beta-Ga2O3 (space group C2/m), Ba on Ga's site, tetrahedral Ga site, charge -1 by PBEsol (remark: its small supercell probably lowers the symmetry) → distance from Ba to O (the 3 nearest O) 2.32 Å, stretching force constant between Ba and O (the 3 nearest O) 8.8 eV/Å², distance from Ba to O (the 4th nearest O) 2.37 Å, stretching force constant between Ba and O (the 4th nearest O) 7.4 eV/Å²